First-principles data

Task: estimate the MACE-MPA-0 (machine-learned potential) result for Y3ScGaInN6 (Cm) (remark: doubtful: the cell and its end members may not have kept one structure).
Answer: energy of mixing from Y3Sc2InN6 and Y3Ga2InN6 in the Cm structure -0.767 meV/atom